Rh [Fm-3m, no. 225], substrate-free layer, 2.29 nm thick, parallel to the (110) plane, 17 monolayers
functional: DFT-r2SCAN
remark: magnetic here, unlike the bulk, perhaps spuriously; functionals differ widely on its moments
max. site magnetic moment: 0.77 μ_B
lowest site magnetic moment (largest moment taken as positive): -0.02 μ_B
sum of local magnetic moments per 17-atom cell: 2.56 μ_B

Co [Fm-3m, no. 225], substrate-free layer, 0.8 nm thick, parallel to the (111) plane, 4 monolayers
functional: RPBE on rescaled PBEsol geometries
remark: a lower magnetic state may have been missed
max. site magnetic moment: 1.74 μ_B
lowest site magnetic moment (largest moment taken as positive): 1.70 μ_B
sum of local magnetic moments per 4-atom cell: 6.88 μ_B

MoSi2 [I4/mmm, no. 139], freestanding 0.47-nm-diameter nanowire oriented along the [110] direction, 6 atoms per unit cell, composition Mo2Si4
functional: DFT-r2SCAN
remark: partly reconstructed from the ideal cut; magnetic here, unlike the bulk, perhaps spuriously; functionals differ widely on its moments; its moments gain little, and may vanish with more k-points
max. site magnetic moment: 0.54 μ_B
lowest site magnetic moment (largest moment taken as positive): -0.54 μ_B
sum of local magnetic moments per 6-atom cell: 0.00 μ_B

TaP [I41md], free-standing 1.2 nm diameter [100] nanowire, 24 atoms per repeat, as Ta12P12
functional: RPBE on rescaled r2SCAN geometries
remark: functionals differ widely on its moments; another spin state competes
max. site magnetic moment: 0.23 μ_B
lowest site magnetic moment (largest moment taken as positive): -0.16 μ_B
sum of local magnetic moments per 24-atom cell: 0.48 μ_B

Mo [Im-3m, no. 229], substrate-free layer, 1.1 nm thick, parallel to the (100) plane, thickness: 7 atomic layers, adsorbate: Cl (ordered, top side only), coverage: 10.1 atoms/nm²
functional: PBEsol on rescaled r2SCAN geometries
max. site magnetic moment: 0.00 μ_B

Si [Fd-3m], cleavage through a sheet of P on Si sites in the (111) plane, 1.95 P per nm² or 1 per 4 primitive cells of the plane, neutral cell, cut between atomic planes 2.36 Å apart
functional: DFT-r2SCAN
max. atomic magnetic moment (rigid opening displacement δ = 0.65 Å): 0.11 μ_B
max. atomic magnetic moment (rigid opening displacement δ = 0.9 Å): 0.19 μ_B
max. atomic magnetic moment (rigid opening displacement δ = 1.4 Å): 0.23 μ_B
max. atomic magnetic moment (rigid opening displacement δ = 2.2 Å): 0.26 μ_B
maximum atomic moment m_max in the large-separation limit of rigid cleavage: 0.26 μ_B

TiSi [Pnma, no. 62], freestanding 0.42-nm-diameter nanowire oriented along the [100] direction, 6 atoms per unit cell, composition Ti3Si3
functional: PBEsol on rescaled r2SCAN geometries
remark: partly reconstructed from the ideal cut
max. site magnetic moment: 0.76 μ_B
lowest site magnetic moment (largest moment taken as positive): -0.04 μ_B
sum of local magnetic moments per 6-atom cell: 1.65 μ_B

Os [P63/mmc], free-standing 0.48 nm diameter [10-10] nanowire, 6 atoms per repeat
functional: RPBE on rescaled r2SCAN geometries
max. site magnetic moment: 0.92 μ_B
lowest site magnetic moment (largest moment taken as positive): 0.17 μ_B
sum of local magnetic moments per 6-atom cell: 4.02 μ_B

SiC [F-43m], cleavage on the (111) plane, cut between atomic planes 1.89 Å apart, with Si outermost on one side and C on the other
functional: DFT-r2SCAN
remark: may depend on the slab's thickness
maximum atomic moment m_max in the large-separation limit of rigid cleavage: 0.45 μ_B

Pt [Fm-3m, no. 225], freestanding 0.58-nm-diameter nanowire oriented along the [111] direction, 12 atoms/cell
functional: r2SCAN on rescaled PBEsol geometries
remark: its moments gain little, and may vanish with more k-points
max. site magnetic moment: 0.70 μ_B
lowest site magnetic moment (largest moment taken as positive): 0.62 μ_B
sum of local magnetic moments per 12-atom cell: 8.10 μ_B

Nb [Im-3m, no. 229], freestanding 1.32-nm-diameter nanowire oriented along the [100] direction, 25 atoms/cell
functional: RPBE on rescaled r2SCAN geometries
remark: functionals differ widely on its moments
max. site magnetic moment: 0.00 μ_B

NiAl [Pm-3m, no. 221], freestanding 0.61-nm-diameter nanowire oriented along the [110] direction, 10 atoms per unit cell, composition Al5Ni5
functional: DFT-r2SCAN
remark: magnetic here, unlike the bulk, perhaps spuriously; functionals differ widely on its moments; its moments gain little, and may vanish with more k-points
max. site magnetic moment: 0.22 μ_B
lowest site magnetic moment (largest moment taken as positive): 0.00 μ_B
sum of local magnetic moments per 10-atom cell: 0.60 μ_B

CoAl [Pm-3m, no. 221], freestanding 0.85-nm-diameter nanowire oriented along the [110] direction, 20 atoms per unit cell, composition Al10Co10
functional: DFT-PBEsol
max. site magnetic moment: 1.23 μ_B
lowest site magnetic moment (largest moment taken as positive): -0.97 μ_B
sum of local magnetic moments per 20-atom cell: 0.80 μ_B

Ru [P6_3/mmc, no. 194], freestanding 0.99-nm-diameter nanowire oriented along the [0001] direction, 24 atoms/cell
functional: DFT-r2SCAN
remark: magnetic here, unlike the bulk, perhaps spuriously; functionals differ widely on its moments
max. site magnetic moment: 1.28 μ_B
lowest site magnetic moment (largest moment taken as positive): -1.28 μ_B
sum of local magnetic moments per 24-atom cell: 0.00 μ_B

VSi2 [P6_222, no. 180], freestanding 0.79-nm-diameter nanowire oriented along the [2-1-10] direction, 18 atoms per unit cell, composition V6Si12
functional: DFT-r2SCAN
remark: partly reconstructed from the ideal cut; magnetic here, unlike the bulk, perhaps spuriously; functionals differ widely on its moments
max. site magnetic moment: 1.08 μ_B
lowest site magnetic moment (largest moment taken as positive): -1.08 μ_B
sum of local magnetic moments per 18-atom cell: 0.00 μ_B

TiN [Fm-3m], free-standing 0.57 nm diameter [110] nanowire, 8 atoms per repeat, as Ti4N4
functional: PBEsol on rescaled r2SCAN geometries
max. site magnetic moment: 0.54 μ_B
lowest site magnetic moment (largest moment taken as positive): -0.54 μ_B
sum of local magnetic moments per 8-atom cell: 0.00 μ_B

MoP [P-6m2, no. 187], substrate-free layer, 1.13 nm thick, parallel to the (11-20) plane, 7 monolayers
functional: PBEsol on rescaled r2SCAN geometries
remark: functionals differ widely on its moments
max. site magnetic moment: 0.00 μ_B

CoSi [P213], free-standing 0.62 nm thick (110) film, 12 atomic layers, both faces Si-terminated and cut 0.58 Å above the next Co/Si layer
functional: DFT-r2SCAN
remark: magnetic here, unlike the bulk, perhaps spuriously; functionals differ widely on its moments
max. site magnetic moment: 1.06 μ_B
lowest site magnetic moment (largest moment taken as positive): -0.02 μ_B
sum of local magnetic moments per 16-atom cell: 4.44 μ_B

TiSi2 [Fddd], free-standing 1 nm diameter [001] nanowire, with a the shortest axis and c the longest, 48 atoms per repeat, as Ti16Si32
functional: RPBE on rescaled r2SCAN geometries
remark: partly reconstructed from the ideal cut; functionals differ widely on its moments
max. site magnetic moment: 0.32 μ_B
lowest site magnetic moment (largest moment taken as positive): -0.01 μ_B
sum of local magnetic moments per 48-atom cell: 1.55 μ_B

Ta [Im-3m, no. 229], freestanding 1.33-nm-diameter nanowire oriented along the [110] direction, 36 atoms/cell
functional: RPBE on rescaled r2SCAN geometries
remark: functionals differ widely on its moments
max. site magnetic moment: 0.11 μ_B
lowest site magnetic moment (largest moment taken as positive): 0.00 μ_B
sum of local magnetic moments per 36-atom cell: 0.90 μ_B

WC [P-6m2, no. 187], freestanding 0.61-nm-diameter nanowire oriented along the [0001] direction, 8 atoms per unit cell, composition W4C4
functional: RPBE on rescaled r2SCAN geometries
remark: partly reconstructed from the ideal cut; functionals differ widely on its moments
max. site magnetic moment: 0.40 μ_B
lowest site magnetic moment (largest moment taken as positive): -0.12 μ_B
sum of local magnetic moments per 8-atom cell: 0.73 μ_B

Ir [Fm-3m, no. 225], substrate-free layer, 0.67 nm thick, parallel to the (111) plane, thickness: 3 atomic layers, adsorbate: O (ordered, top side only), coverage: 7.8 atoms/nm²
functional: DFT-r2SCAN
remark: magnetic here, unlike the bulk, perhaps spuriously; functionals differ widely on its moments
max. site magnetic moment: 0.24 μ_B
lowest site magnetic moment (largest moment taken as positive): 0.02 μ_B
sum of local magnetic moments per 7-atom cell: 0.72 μ_B

TaAs [I4_1md, no. 109], freestanding 1.24-nm-diameter nanowire oriented along the [100] direction, 24 atoms per unit cell, composition Ta12As12
functional: RPBE on rescaled r2SCAN geometries
remark: partly reconstructed from the ideal cut; its moments gain little, and may vanish with more k-points
max. site magnetic moment: 0.21 μ_B
lowest site magnetic moment (largest moment taken as positive): -0.17 μ_B
sum of local magnetic moments per 24-atom cell: 0.03 μ_B

RuAl [Pm-3m, no. 221], freestanding 0.95-nm-diameter nanowire oriented along the [100] direction, 16 atoms per unit cell, composition Al8Ru8
functional: PBEsol on rescaled r2SCAN geometries
remark: functionals differ widely on its moments
max. site magnetic moment: 0.29 μ_B
lowest site magnetic moment (largest moment taken as positive): 0.00 μ_B
sum of local magnetic moments per 16-atom cell: 0.64 μ_B

RuSi [Pm-3m, no. 221], mode I cleavage on (100), split across an interplanar gap of 1.46 Å, exposing ruthenium on one face and silicon on the opposite face
functional: DFT-r2SCAN
remark: r2SCAN probably overstates the clean faces' magnetism
maximum atomic moment m_max in the large-separation limit of rigid cleavage: 0.13 μ_B

TaN [P-6m2, no. 187], freestanding 0.75-nm-diameter nanowire oriented along the [2-1-10] direction, 12 atoms per unit cell, composition Ta6N6
functional: PBEsol on rescaled r2SCAN geometries
remark: functionals differ widely on its moments
max. site magnetic moment: 0.36 μ_B
lowest site magnetic moment (largest moment taken as positive): -0.02 μ_B
sum of local magnetic moments per 12-atom cell: 0.50 μ_B

W [Im-3m], free-standing 0.73 nm thick (111) film, 8 atomic layers
functional: RPBE on rescaled r2SCAN geometries
remark: functionals differ widely on its moments
max. site magnetic moment: 0.13 μ_B
lowest site magnetic moment (largest moment taken as positive): 0.00 μ_B
sum of local magnetic moments per 8-atom cell: 0.48 μ_B

IrAl [Pm-3m, no. 221], substrate-free layer, 1.05 nm thick, parallel to the (100) plane, 7-atomic-layer slab with two Al-terminated surfaces
functional: RPBE on rescaled r2SCAN geometries
max. site magnetic moment: 0.14 μ_B
lowest site magnetic moment (largest moment taken as positive): 0.00 μ_B
sum of local magnetic moments per 7-atom cell: 0.51 μ_B